Compound; System; Functional; Remark; Core-level C 1s binding energy (from the vacuum level of the adsorbate-free surface, calibrated to one measured line) [eV]
dried a-SiO2 slab with a free OH coverage of 1.4 nm⁻² and strained Si exposed at the surface; C atom (bonded to H and 2 N) of intact adsorbed imidazole, surface coverage 0.69 nm⁻²; r2SCAN ΔSCF on r2SCAN+rVV10 geometries; "its lab check passed, but had no case like this; one small patch, and a learned potential made the glass; the surface is metastable, as it has a lower form"; 293.76